## ZnCd4S2Se3 (R3m), +2% biaxial strain in the (0001) plane
r²SCAN+rVV10 results
ΔE vs. the undeformed cell: 5.701 meV/atom
mean in-plane stress (negative in compression): 1.743 GPa

## InBiTa2O8 (#2), under biaxial strain of +1.6% in the (001) plane
MACE-MPA-0 (machine-learned potential) results
ΔE vs. the undeformed cell: 3.985 meV/atom
mean in-plane stress (negative in compression): 2.904 GPa

## LaCoNiAs2 (#119), -1% strain applied along the [001] axis
hybrid DFT (HSE06) results
remark: doubtful
ΔE vs. the undeformed cell: 0.456 meV/atom
uniaxial stress (tension positive): -0.670 GPa

## orthorhombic Sb2S3, under biaxial strain of +4.5% in the (001) plane
PET-OMat-S+D3(BJ) (machine-learned potential) results
ΔE vs. the undeformed cell: 16.86 meV/atom
mean in-plane stress (negative in compression): 2.381 GPa

## kesterite Cu2ZnSnS4, +3.6% (001) biaxial strain, out-of-plane dimension fixed
vdW-DF3-opt1 results
ΔE vs. the undeformed cell: 23.82 meV/atom
mean in-plane stress (negative in compression): 5.069 GPa

## ordered Zn0.5Cd0.5O (#123), +1.2% strain applied along the [001] axis
hybrid DFT (HSE06) results
ΔE vs. the undeformed cell: 0.683 meV/atom
uniaxial stress (tension positive): 1.556 GPa

## Al3P2As (#156), under biaxial strain of +2.25% in the (0001) plane
PET-OMat-S (machine-learned potential) results
ΔE vs. the undeformed cell: 11.31 meV/atom
mean in-plane stress (negative in compression): 3.596 GPa

## KLi2SbS4 (#121), sheared by +4.5% between the [110] and [001] axes
DFT-PBEsol results
ΔE vs. the undeformed cell: 2.167 meV/atom
shearing stress (τ): 0.662 GPa